Simulation summary

monoclinic hafnium dioxide, strontium-fluorine pair (Sr_Hf–F_i), charge -3, atom: F with 3 Hf at 2.21 to 2.82 Å, 7 O at 2.36 to 2.75 Å and 1 Sr at 2.48 Å, part of the defect
functional: r²SCAN ΔSCF
remark: such values missed their lab check, which had only other elements
F 1s BE shift referenced to the fluorine-on-oxygen defect with charge +1: -2.43 eV
initial-state F 1s binding-energy shift with respect to the F_O defect with charge +1: -2.33 eV
final-state contribution to the F 1s core-level shift relative to F on the O site in charge state +1: -0.10 eV